Computed values

Q: What does r²SCAN + T-matrix and Boltzmann transport give for Ga-site Au in GaN (charge state +1, 3 unpaired electrons, free-carrier scattering neglected, defect concentration 1 × 10²⁰ cm⁻³, directionally averaged) (remark: this method missed its lab check on dopants that give free carriers; the defect's scattering is probably a little low; leaves out scattering by the defect's spin or reorientation)?
A: The lattice thermal conductivity κL at 200 K is 115 W m⁻¹ K⁻¹, the lattice thermal conductivity κL at 400 K is 71.8 W m⁻¹ K⁻¹ and the lattice thermal conductivity κL at 600 K is 54.3 W m⁻¹ K⁻¹.

Q: What does r²SCAN + T-matrix and Boltzmann transport give for P-site Cl in InP (charge +2, defect conc. 1E20 cm-3, w/o free-carrier scattering) (remark: this method missed its lab check on dopants that give free carriers; the defect's scattering is probably a little low)?
A: The lattice thermal conductivity κL at 200 K is 28.2 W m⁻¹ K⁻¹, the lattice thermal conductivity κL at 400 K is 16.2 W m⁻¹ K⁻¹ and the lattice thermal conductivity κL at 600 K is 11.5 W m⁻¹ K⁻¹.

Task: estimate the r²SCAN + T-matrix and Boltzmann transport result for Ge-site vanadium in zinc-blende Ge₀.₅Si₀.₅ (F4̄3m, cubic) (ordered configuration, -1 charge state, 2 unpaired spins, carrier scattering excluded, defect density 1e20 cm⁻³) (remark: this method missed its lab check on dopants that give free carriers; leaves out scattering by the defect's spin or reorientation; the real, disordered material conducts heat much less well).
Answer: lattice thermal conductivity κL at 200 K 74.4 W m⁻¹ K⁻¹, lattice thermal conductivity κL at 400 K 44.5 W m⁻¹ K⁻¹ and lattice thermal conductivity κL at 600 K 33.5 W m⁻¹ K⁻¹

Task: estimate the r²SCAN + T-matrix and Boltzmann transport result for Si-site vanadium in beta-Si₃N₄ (P6₃/m, hexagonal) (charge state -1, 2 unpaired electrons, free-carrier scattering neglected, defect concentration 1 × 10²⁰ cm⁻³, directionally averaged) (remark: this method missed its lab check on dopants that give free carriers; the defect's scattering is probably a little low; leaves out scattering by the defect's spin or reorientation; this method makes the pure crystal's conductivity far too high).
Answer: lattice thermal conductivity κL at 200 K 121 W m⁻¹ K⁻¹, lattice thermal conductivity κL at 400 K 66.4 W m⁻¹ K⁻¹ and lattice thermal conductivity κL at 600 K 47.8 W m⁻¹ K⁻¹